DFT results

Crystal  Space group  observed  Theory  Result
In2S3  Imm2  In2S3 (β, I41/amd): smallest direct gap = 2.03 eV (300 K, optical), band gap = 2.1 eV (indirect), density = 4.613 g/cm³ (single crystal)  DFT-HSE06  calculated smallest direct band-gap energy E_g,dir 1.95 eV; calculated fundamental gap including spin–orbit effects 1.89 eV; theoretical density 3.96 g cm⁻³; decomposition energy (negative if stable) 31 meV/atom
La3YO6  Ia-3  -  DFT-HSE06  calculated energy gap 4.55 eV
Zr5CuSb3  P6_3/mcm  -  DFT-r2SCAN  B_0 124 GPa
Nb2PtTe6  C2/m  -  r2SCAN+rVV10  B_0 33 GPa